Computed values

compound  symmetry  system  measured  method  remark  γ_surf [J/m2]
zeta-Fe2N  -  (001) surface plane, 9.5-Å-thick slab  -  GGA-PBE  -  1.58
YSc4N5  I4/m  (001) surface, 9.2 Å film  -  GGA-PBE  -  1.05
Li2ZrN2  P-3m1, trigonal  (10-11) surface plane, 5.0-Å-thick slab  -  r²SCAN  doubtful: it includes the strain energy of another functional's geometry  1.42
In2Ga3As5  R3m  (11-20) surface, 8.3 Å film  -  optB88-vdW  doubtful: it includes the strain energy of another functional's geometry  0.60
corundum-type In2O3  -  (0001) surface plane, 7.3-Å-thick slab  -  PET-MAD-S 1.6 (machine-learned potential)  -  1.32
LaAu2Si2  I4/mmm, tetragonal  (100) surface plane, 8.8-Å-thick slab  -  SevenNet-0 (machine-learned potential)  -  0.70
LaScSi  I4/mmm, tetragonal  (100) surface plane, 6.5-Å-thick slab  -  GGA-PBE  -  1.17
V2Al5  P4/mbm  (100) surface, 13.4 Å film  -  GGA-PBEsol  -  2.15
CaMoO4  I41/a, tetragonal  (001) surface plane, 8.3-Å-thick slab  -  PET-OMat-S (machine-learned potential)  -  0.38
monoclinic CoGe  C2/m, monoclinic  (100) surface plane, 5.6-Å-thick slab  -  r²SCAN  doubtful: it includes the strain energy of another functional's geometry  1.88
Pt3Pd2  C2/m  (100) surface, 12.0 Å film  -  vdW-DF-C09  doubtful: it includes the strain energy of another functional's geometry  2.25
t-LaNbO4  -  (001) surface plane, 8.8-Å-thick slab  -  r²SCAN  -  0.81
BeCo  Pm-3m  (110) surface, 9.2 Å film  -  MACE-MPA-0 (machine-learned potential)  -  2.76
3R-AgCrO2  -  (10-10) surface plane, 5.2-Å-thick slab  -  optB88-vdW  not the ground state; doubtful: it includes the strain energy of another functional's geometry  1.76
ordered W0.5Mo0.5Si2  I41/amd, tetragonal  (001) surface plane, 3.9-Å-thick slab  -  GGA-PBEsol  -  2.62
β-Si3N4  P63/m  (0001) surface, 5.8 Å film  Si3N4 (phase not stated): mean surface energy = 1.8 J/m² (powder, clean, not oxidised)  CHGNet 0.3.0+D3(BJ) (machine-learned potential)  -  2.60